According to r²SCAN+SOC, a neutral vacant Ti site (15-fold site) in Ti10ZnSb5 (space group C2, monoclinic) (32-atom supercell) (remark: doubtful: the average over energy may be far from the value at the Fermi level itself, and can even change the other way) has a DOS near E_F (about ±0.4 eV) of 0.859 states/eV per atom.

At the r2SCAN level, a neutral vacant Al site in TiPdAl (space group P63/mmc, hexagonal) (vs. pure elements, 36 atoms/cell) shows a defect formation enthalpy ΔH_f of 2.17 eV.

At the PBEsol level, Pd substituting for Fe (site 4 of 4) in Fe13Ge3 (space group Pm-3m) (7.69% Pd) shows a DOS near E_F (about ±0.4 eV) of 0.810 states/eV per atom, a spin polarization near the Fermi level of -8.63 %, a net spin magnetic moment per cell of 24.45 μB and a maximum spin magnetic moment on a single atom of 2.538 μB.

According to HSE06, SnSeTe (space group C2, monoclinic) has an absorption edge at α = 10 μm⁻¹ of 1.348 eV, a reflectance R at λ = 589 nm of 57.26 %, a refractive index at 589 nm of 4.281, an optical extinction coefficient at a wavelength of 589 nm of 3.490, a refractive index at 193 nm of 1.321 and an optical extinction coefficient at a wavelength of 193 nm of 2.150.

According to r2SCAN, O-site P in AuOCl (space group R-3, rhombohedral) (1 out of 12) has a net spin magnetic moment per cell of 1 μB and a maximum spin magnetic moment on a single atom of 0.308 μB.

According to PBEsol, FeNiTi2O6 (space group R3, rhombohedral) has a reflectance R at λ = 589 nm of 27.49 %, a refractive index at 589 nm of 3.088, an optical extinction coefficient at a wavelength of 589 nm of 0.570 and a refractive index at 193 nm of 1.679.

At the r2SCAN level, Hf substituting for Ta (next to 4 Ir and 4 Mo) in Ta4Mo3Ir (space group Pmmm) (6.25% Hf) shows a lattice constant a of 3.221 angstrom, a unit-cell parameter b of 4.531 angstrom, a c of 9.066 angstrom, an average distance from the dopant site to its 8 nearest neighbors of 2.788 angstrom and a per-atom volume change ΔV/V_0 of 0.372 %.

At the PBEsol level, the (110) surface of USb (space group Pm-3m) (15.6 Å film) shows a vacuum work function of 3.86 eV.